Computed values

Formula	Space group	System	Theory	Δz of surface V (positive away from the slab center) [Å]
RuV2Ti2	I4/mmm	(103) surface, V-terminated, with Ti beneath	r2SCAN	-0.22